Calculated properties

Compound	Case	Functional	Remark	Result
methylated amorphous SiO2 (a model of SiOCH), with 2.8 Si-CH3 and 1.4 OH per nm², carrying the product of O-H* + Ru(PhEt)(Et-chd) → O-Ru(PhEt)(Et-chd·H)*	H2 adsorbed, 1.45 nm² cell	transition-state theory on r2SCAN+rVV10	not checked against measurements; one patch of a glass that a learned potential made; the slab may have a lower form	log10 of the prefactor of molecular desorption in s⁻¹ (250 °C) 11.7; log10 of the rate constant of molecular desorption in s⁻¹ (150 °C) 12.1; log10 of the rate constant of molecular desorption in s⁻¹ (250 °C) 12.1; log10 of the rate constant of molecular desorption in s⁻¹ (350 °C) 12.0; log10 of the rate constant of molecular desorption in s⁻¹ (450 °C) 11.9
vacuum-separated Hf0.5Zr0.5O2 (111) slab containing 6 cation planes and constructed from the non-centrosymmetric orthorhombic structure (space group Pca2_1)	c-axis polarization, Hf and Zr occupying alternate planes, 1×2 lateral cell, adsorbed OH⁻ on the positive face and H⁺ on the negative face, each at a coverage of 2 per 91 Å²	r2SCAN+rVV10	not checked against measurements	polar displacement in the film's middle as a share of the bulk's (along the bulk's direction) 104 %; polar displacement of the cations relative to the anions in the film's middle (in-plane magnitude) 0.242 Å; polar displacement of the cations relative to the anions in the film's middle (toward the positive face) 0.177 Å